Compound & Symmetry & Functional & Free-carrier plasma energy [eV] \\
\hline
ordered Zr$_{0.8}$Ti$_{0.2}$N & R$\bar{3}$m, No. 166 & r²SCAN, from the optical spectrum & 7.32 \\